Formula	Case	Functional	Remark	Result
an Al vacancy near the interface of SiO2 on the polar faces of Al0.25Ga0.75N	1.4 Å into the Al0.25Ga0.75N from interface 2, the N face, (000-1), of Al0.25Ga0.75N against SiO2, at a site bonded to 4 N	hybrid DFT (HSE06)	one site in one model; one charge is only metastable; the defect moves or rebonds away from this site; includes a wider rearrangement of the stack; this method missed its lab check	(+4/+3) charge transition level above the VBM of Al0.25Ga0.75N -0.29 eV; CTL (+4/+3) depth below the Al0.25Ga0.75N CBM 4.01 eV; (+4/+3) charge transition level above the VBM of amorphous SiO2 0.60 eV; energy from the +4/+3 transition level up to the amorphous SiO2 CBM 6.87 eV
an N dangling bond (backed by two Si and one Ga) with added H near the interface of Si3N4 on the polar faces of Al0.25Ga0.75N	1.1 Å into the amorphous Si3N4 from interface 1, the metal face, (0001), of Al0.25Ga0.75N against Si3N4	TASK	one site in one model; one charge is only metastable; the glass itself may hold the carrier; a lower structure may be missing; the carrier is trapped on other atoms nearby; the same calculation in HSE06 missed its lab check	(+1/0) charge transition level above the VBM of Al0.25Ga0.75N 0.31 eV